Computed values

With PBE, we obtain for ordered Si$_{0.5}$Ge$_{0.5}$ in Amm2 (-1.2% biaxial strain in the (100) plane) a volume per atom of 21.7 Å^3/atom.

Calculations on Cs$_{3}$MnO$_{3}$ in P2$_{1}$/c with PBE+U yield a formation energy of -1.65 eV atom⁻¹.

With PET-MAD-S 1.6 (machine-learned potential), we obtain for Pb2SnTiO6 in Fm-3m (-1.5% biaxial strain in the (001) plane) an E(ε) − E(0) of 6.236 meV per atom and a half-trace of the in-plane stress tensor (compression negative) of -5.303 GPa.

Calculations on ZrTiVN$_{3}$ in P3m1 (+0.8% uniaxial strain along [1-100]) with LDA yield a density of electronic states g(E) within roughly 0.2 eV on either side of the Fermi level of 0.519 states/eV per atom.

With GW (G0W0 from PBE), we obtain for 4H-SiC (+1.5% biaxial strain in the (0001) plane, other dimensions held) a calculated min. direct gap of 4.277 eV. In the lab, unstrained SiC (cubic, F-43m) shows a smallest direct gap of 6.0 eV (300 K).

Calculations on Sc$_{3}$TiN$_{4}$ in Pm-3m with r2SCAN yield a volume per atom of 10.8 Å^3/atom.

Calculations on Cs2RbInF6 in Fm-3m (-3% uniaxial strain along [111]) with r2SCANh yield a calculated min. direct gap of 7.655 eV.

Calculations on Pt6Au5Zn in P-6m2 (+1.6% biaxial strain in the (10-10) plane) with PET-MAD-S 1.6 (machine-learned potential) yield a volume per atom of 16.4 Å^3/atom.

With r2SCAN, we obtain for cubic Mg$_{2}$Ge a volume per atom of 21.4 Å^3/atom.

Calculations on Y$_{2}$PbSnO$_{6}$ in R32 with PBEsol yield a formation energy of -2.32 eV atom⁻¹.

Calculations on a two-dimensional crystal of WSe$_{2}$ (+4% biaxial strain in its plane) with PBE yield an electron affinity χ of 4.11 eV.

Calculations on NaZnHBr$_{2}$ in Pmmm with HSE06@PBE yield a calculated min. direct gap of 3.511 eV.

Calculations on Mg2TiGeS6 in R3 with MACE-MPA-0 (machine-learned potential) yield a frequency of the lowest Γ-point optical mode (negative values denote imaginary frequencies) of 69.91 cm^-1.

With PET-OMat-S (machine-learned potential), we obtain for In3Al2N2Sb3 in Imm2 a formation energy of 0.07 eV atom⁻¹.

With PBEsol, we obtain for KLiTe in P4/nmm (+3% biaxial strain in the (001) plane) a static ε$_{r}$ of 9.1.

Calculations on LaTaO$_{4}$ in P2/c with WC yield a directionally averaged hole effective mass (harmonic mean) of 1.862 m₀.